Computed values

According to HSE, the (10-10) HfPdIn surface (P-62m, no. 189) (film 19.7 angstroms in thickness) has an electron work function of 4.23 eV.
According to r²SCAN, the (0 0 1) CoNi<sub>4</sub> surface (I4/m, no. 87) (film 5.2 angstroms in thickness) has an electron work function of 4.85 eV.
According to r²SCAN, the (10-11) surface of RhPt (R-3m) (4.7 Å film) has an electron work function of 5.45 eV.
At the r²SCAN level, the (1 0 1) Hf<sub>4</sub>FePt surface (P4/mcc, no. 124) (film 8.3 angstroms in thickness) shows an electron work function of 3.85 eV.
According to MS0, the (0 0 1) PdAu<sub>2</sub>Al<sub>6</sub> surface (Immm, no. 71) (film 19.0 angstroms in thickness) has an electron work function of 4.65 eV.
According to HSE, the (1 0 0) Zr<sub>2</sub>IrPtSi<sub>2</sub> surface (Pmn2<sub>1</sub>, no. 31) (film 5.8 angstroms in thickness) has an electron work function of 4.40 eV.
At the r²SCAN level, the (0 1 0) Fe<sub>2</sub>Pt<sub>2</sub>PdNi surface (Cm, no. 8) (film 5.7 angstroms in thickness) shows an electron work function of 4.87 eV.
According to HSE, a film, in (110) orientation, of NbRh<sub>2</sub>Al<sub>3</sub> (~8 Å thick, indexed on the ordered crystal's axes, outermost Al replaced by Ti) has an electron work function of 4.72 eV.
At the GGA-PBEsol level, the (1 0 0) Sr<sub>2</sub>NiH<sub>5</sub> surface (I4mm, no. 107) (film 10.3 angstroms in thickness) shows an electron work function of 2.27 eV.
At the r²SCAN level, the (1 0 1) V<sub>4</sub>Pt<sub>5</sub>Au surface (P4/mmm, no. 123) (film 10.7 angstroms in thickness) (remark: doubtful) shows an electron work function of 4.49 eV.
According to r2SCAN+D3(BJ)-ATM, the (001) surface of Sc4In2O (I4/mmm) (22.6 Å film) (remark: doubtful) has an electron work function of 3.58 eV.
According to HSE, the (1 0 1) CuSn<sub>4</sub> surface (P4/nbm, no. 125) (film 8.6 angstroms in thickness) has an electron work function of 4.06 eV.
At the r²SCAN level, the (1 1 0) MgScZr<sub>2</sub> surface (Pmm2, no. 25) (film 5.1 angstroms in thickness) shows an electron work function of 3.65 eV.
According to HSE, the (11-20) ZrPdSn surface (P6<sub>3</sub>/mmc, no. 194) (film 9.3 angstroms in thickness) has an electron work function of 4.45 eV.
At the HSE level, the (10-10) Mg<sub>2</sub>RhSi surface (P6<sub>3</sub>/mmc, no. 194) (film 10.8 angstroms in thickness) shows an electron work function of 3.62 eV.
At the r2SCAN+rVV10 level, the (110) surface of TaRuCoZn (F-43m) (8.5 Å film) shows an electron work function of 4.75 eV.
According to r2SCAN+SOC, the (0 1 0) Au<sub>6</sub>Ag<sub>2</sub>In surface (C2/m, no. 12) (film 8.3 angstroms in thickness) has an electron work function of 4.79 eV.
At the r²SCAN level, the (001) surface of TaNiB (Cmcm) (7.6 Å film) shows an electron work function of 4.36 eV.
At the GGA-PBEsol level, the (110) surface of Nb3Au2 (I4/mmm) (9.5 Å film) shows an electron work function of 4.73 eV.
At the r²SCAN level, the (110) surface of RuCrP2 (Pmc21) (8.1 Å film) shows an electron work function of 5.13 eV.
At the LDA level, a film, in (11-20) orientation, of BaYZn<sub>2</sub>Ge<sub>2</sub> (ca. 8 Å thick, in the ordered crystal's own setting) shows an electron work function of 3.08 eV.
According to r2SCAN+rVV10, the (0 1 0) HfPtSi<sub>2</sub> surface (Pmn2<sub>1</sub>, no. 31) (film 11.4 angstroms in thickness) has an electron work function of 4.03 eV.
At the BLYP level, the (10-10) PdAu<sub>3</sub>Cu<sub>2</sub>In<sub>3</sub> surface (P-62m, no. 189) (film 13.2 angstroms in thickness) shows an electron work function of 4.28 eV.
According to LDA, the (1 0 0) CaNiPN surface (P4/nmm, no. 129) (film 7.2 angstroms in thickness) has an electron work function of 3.42 eV.